Computed values

We ran PET-OMAD-S+D3(BJ) (machine-learned potential) on TiSOCl₆ [P1̄, no. 2] (-2% equibiaxial strain in (001)) and found that its volume is 22.1 A^3/atom.
We ran r2SCAN on CoAgInSb [P2/m] and found that its theoretical VBM–CBM gap is 0.00 eV.
When NiCuIn₂Bi₄ [P3m1, no. 156] is calculated with PET-OMat-S (machine-learned potential), the bulk modulus B0 is 52 GPa.
We ran r2SCAN on Cr2Mn3Al [P4/mmm] (at 2.5 GPa) and found that its cell parameter a is 2.798 angstrom, its cell parameter along the c axis is 8.494 angstrom, its crystal density is 7.386 g/cm3, its average nearest-neighbour interatomic distance is 2.388 angstrom, its d_min(Cr–first shell) is 2.341 angstrom and its maximum first-shell bond length around chromium is 2.443 angstrom.